Simulation summary

When Mo as a dilute alloying solute in ζ-Fe2N-type tungsten hemicarbide is calculated with DFT-r2SCAN (remark: it replaces W; with a chemical potential of 0.0 eV for the replaced atom), the heat of solution with respect to the pure elemental solute is -0.24 eV.